First-principles data

SiO₂(101) (α-cristobalite, 4.9 single silanols/nm²), band of the Si-O stretch of O bonded to Si and Ta (mixed with the Ta-O stretch of O bonded to Si and Ta; one mode per cell) at the reacting site after the step Ta-O-H* + HfCl4 → Ta-O-HfCl3* + HCl (earlier: TaCl5 binds at O-H and loses Cl as HCl, then H2O replaces the grafted group's Cl with OH, releasing HCl (four times)), 1.6 nm² cell | rev-vdW-DF2 (remark: the product may have lower forms) | mean bond distance of the stretching bonds 1.629 Å